DFT results

YCr (P6/mmm) / r2SCAN meta-GGA / ΔHf 0.36 eV/atom
Nb6Mn6BeSi3As2 (P321) / r2SCAN meta-GGA / ΔHf -0.52 eV/atom